Computed values

At the ωB97M-V/SMD//B3LYP-D4 with no outer waters and a literature proton hydration energy level, the aqueous-phase conversion of [Pb(C$_2$H$_3$O$_2$)(H$_2$O)$_3$]⁺ to [Pb(C$_2$H$_3$O$_2$)(OH)(H$_2$O)] with release of H$_2$O and H⁺ (ligand, in any protonation state: acetate) (remark: this method missed its lab check; the method's mean absolute error on like measurements is 4.1 log units) shows a pKa at 25 °C of 6.4 and a standard Gibbs energy of reaction at 25 °C of 36.5 kJ/mol.
According to LC-ωPBE-D3(BJ)/SMD//B3LYP-D4 with no outer waters and a literature proton hydration energy, the reaction [Co(CH$_2$N$_5$)$_2$(H$_2$O)$_4$] ⇌ [Co(CH$_2$N$_5$)$_2$(OH)(H$_2$O)]⁻ + 2 H$_2$O + H⁺ in aqueous solution (ligand, in any protonation state: 5-aminotetrazolate) (remark: the same calculation in ωB97M-V/SMD missed its lab check; the method's mean absolute error on like measurements is 4.1 log units) has a pKa at 25 °C of 7.8.
At the PBE0-D3(BJ)/SMD//B3LYP-D4 with no outer waters and a literature proton hydration energy level, the aqueous equilibrium [Cd(C4H5O6)(H2O)6]⁺ ⇌ [Cd(C4H4O6)(H2O)5] + H2O + H⁺ (ligand, in any protonation state: L-tartrate) (remark: the same calculation in ωB97M-V/SMD missed its lab check; the method's mean absolute error on like measurements is 4.1 log units) shows a pKa at 25 °C of 1.5.
According to PBE0-D3(BJ)/SMD//B3LYP-D4 with 12 explicit outer waters, the reaction [Au(C$_2$H$_9$N$_2$)(OH)]⁺(aq) ⇌ [Au(C$_2$H$_8$N$_2$)(OH)](aq) + H⁺(aq) (ligand, in any protonation state: ethylenediamine) (remark: the same calculation in ωB97M-V/SMD missed its lab check; the method's mean absolute error on like measurements is 2.2 log units) has a pKa at 25 °C of 8.2.
At the LC-ωPBE-D3(BJ)/SMD//B3LYP-D4 with no outer waters and a literature proton hydration energy level, the reaction [Mn(C$_2$H$_4$NO$_2$)(H$_2$O)$_4$]⁺(aq) ⇌ [Mn(C$_2$H$_4$NO$_2$)(OH)(H$_2$O)$_3$](aq) + H⁺(aq) (ligand, in any protonation state: glycinate) (remark: the same calculation in ωB97M-V/SMD missed its lab check; the method's mean absolute error on like measurements is 4.1 log units) shows a pKa at 25 °C of 13.6.
According to ωB97M-V/SMD//B3LYP-D4 with no outer waters and a literature proton hydration energy, the aqueous equilibrium [Sr(C6H4O2)(H2O)6] + H2O ⇌ [Sr(C6H4O2)(OH)(H2O)6]⁻ + H⁺ (ligand, in any protonation state: catecholate) (remark: this method missed its lab check; the method's mean absolute error on like measurements is 4.1 log units) has a pKa at 25 °C of 16.3 and a standard Gibbs energy of reaction at 25 °C of 93.3 kJ/mol.
At the r2SCAN-D4/SMD//B3LYP-D4 with no outer waters and a literature proton hydration energy level, the aqueous equilibrium [Zn(C10H12N2O8)]²⁻ + H2O ⇌ [Zn(C10H12N2O8)(OH)]³⁻ + H⁺ (ligand, in any protonation state: ethylenediaminetetraacetate) (remark: the same calculation in ωB97M-V/SMD missed its lab check; the method's mean absolute error on like measurements is 4.0 log units) shows a pKa at 25 °C of 19.8.
According to PBE0-D3(BJ)/SMD//B3LYP-D4 with 12 explicit outer waters, the aqueous-phase conversion of [Ca(C$_2$H$_3$O$_2$)(H$_2$O)$_6$]⁺ to [Ca(C$_2$H$_3$O$_2$)(OH)(H$_2$O)$_4$] with release of H$_2$O and H⁺ (ligand, in any protonation state: acetate) (remark: the same calculation in ωB97M-V/SMD missed its lab check; the method's mean absolute error on like measurements is 2.2 log units) has a pKa at 25 °C of 9.5.
At the PBE0-D3(BJ)/SMD//B3LYP-D4 with 12 explicit outer waters level, [Au(C$_2$H$_7$NO)(H$_2$O)$_3$]³⁺(aq) ⇌ [Au(C$_2$H$_6$NO)(H$_2$O)$_2$]²⁺(aq) + H$_2$O(aq) + H⁺(aq) (ligand, in any protonation state: ethanolamine) (remark: the same calculation in ωB97M-V/SMD missed its lab check; the method's mean absolute error on like measurements is 2.2 log units) shows a pKa at 25 °C of -6.4.